MgSrGe [P4/nmm] by r²SCAN → elastic constant (C11) 97.9 GPa, elastic constant (C12) 11.0 GPa, elastic constant (C13) 27.0 GPa, elastic constant (C33) 69.2 GPa, elastic constant (C44) 33.4 GPa, elastic constant (C66) 37.6 GPa
Sn12MgLa3 [P4/mmm] by r²SCAN → elastic constant (C11) 74.8 GPa, elastic constant (C12) 48.4 GPa, elastic constant (C13) 49.0 GPa, elastic constant (C33) 70.2 GPa, elastic constant (C44) 14.2 GPa, elastic constant (C66) 31.8 GPa
Pt3CuAl2 [P4/mmm] by r²SCAN → elastic constant (C11) 313 GPa, elastic constant (C12) 132 GPa, elastic constant (C13) 177 GPa, elastic constant (C33) 249 GPa, elastic constant (C44) 87.3 GPa, elastic constant (C66) 70.6 GPa
Ag4SbSe4 [C2/m] by r²SCAN+rVV10 → elastic constant (C11) 49.0 GPa, elastic constant (C12) 23.8 GPa, elastic constant (C13) 9.6 GPa, elastic constant (C22) 62.5 GPa, elastic constant (C23) 0.1 GPa, elastic constant (C33) 57.3 GPa
KSbSeS [P-1] by r²SCAN+rVV10 → elastic constant (C44) 9.0 GPa, elastic constant (C55) 8.2 GPa, elastic constant (C66) 4.4 GPa, elastic constant (C14) -0.2 GPa, elastic constant (C15) -0.7 GPa, elastic constant (C16) 1.9 GPa
SnIn2Rh2NiLa3 [Amm2] by r²SCAN → elastic constant (C11) 137 GPa, elastic constant (C12) 73.1 GPa, elastic constant (C13) 74.4 GPa, elastic constant (C22) 122 GPa, elastic constant (C23) 66.3 GPa, elastic constant (C33) 120 GPa
Mg3Si4O12H2 [P-1] by r²SCAN+rVV10 → elastic constant (C44) 25.1 GPa, elastic constant (C55) 10.8 GPa, elastic constant (C66) 88.3 GPa, elastic constant (C14) -4.3 GPa, elastic constant (C15) 3.0 GPa, elastic constant (C16) 1.0 GPa
AuPdY [I4mm] by r²SCAN → elastic constant (C11) 135 GPa, elastic constant (C12) 89.8 GPa, elastic constant (C13) 84.5 GPa, elastic constant (C33) 196 GPa, elastic constant (C44) 29.5 GPa, elastic constant (C66) 63.7 GPa